Computed values

triclinic TaZr2Se6 [No. 2], Br on the Se site (Br_{Se}) (next to 2 Ta and 1 Zr), 1-in-24 replacement / HSE06+D3(BJ) / density of states within about 0.4 eV of the Fermi energy 0.242 states/eV per atom
cubic AlCuAgTi [No. 216] / TM / density of states within about 0.4 eV of the Fermi energy 0.559 states/eV per atom